r2SCAN+rVV10 predicts that Sc₂SnF₈ [Cmcm, no. 63] has a modulus of rigidity of 18 GPa and a Young's modulus E of 51 GPa.

r2SCAN+rVV10 gives RbMn3AlO8 [R-3m] a modulus of rigidity of 37 GPa and a Young's modulus E of 94 GPa.

r²SCAN gives Ti5WSi4 [P4/mnc] (no spin) a modulus of rigidity of 117 GPa and a Young's modulus E of 286 GPa.

GGA-PBE gives A15 W a modulus of rigidity of 137 GPa and a Young's modulus E of 356 GPa. When W (Im-3m) is measured, the shear modulus is 161 GPa (approximate value). When W (bcc, Im-3m) is measured, the Young's modulus is 407 GPa (293 K).